Calculated properties

LaYRhPd (Amm2) / r²SCAN / electrons per atom (filled shells, Rh 4d) 8.4 / band centre from the Fermi level (filled shells, Rh 4d) -2.25 eV / electrons per atom (filled shells, Pd 4d) 9.2 / band centre from the Fermi level (filled shells, Pd 4d) -3.49 eV